Simulation summary

| Formula | Space group | Theory | r2SCAN-calculated average linear thermal expansivity at T = 300 K [×10⁻⁶ K⁻¹] | Linear thermal expansivity α averaged from 300 K to 1000 K using the r2SCAN meta-GGA [×10⁻⁶ K⁻¹] | Average Grüneisen parameter at 300 K (r2SCAN) | Constant-volume thermal pressure coefficient at 300 K from the r2SCAN functional [MPa/K] |
|---|---|---|---|---|---|---|
| LuMoO4 | C2/c, #15 | r²SCAN, quasi-harmonic to first order | 7.1 | 8.1 | 1.32 | 3.57 |